Simulation summary

| Compound | Symmetry | Method | Calculated band gap [eV] |
|---|---|---|---|
| trigonal CdKNaTe2 | P3m1 | HSE | 1.41 |